With WC, we obtain for MgAg2SiSSe3 in Cm a calculated minimum direct band gap of 0.817 eV.